low-density amorphous InGaZnO4 (mass density 4.75 g/cm³) containing an H_i defect (model 5 (168 atoms/cell), Fermi level at E_C, reservoir ½H2) was studied in hybrid DFT (HSE06) (remark: a learned potential made the glass; the activation energy is too high, to judge by measurements), where its combined formation (lowest) and long-range migration energy, E_f + E_b, in the +1 charge state equals 0.75 eV.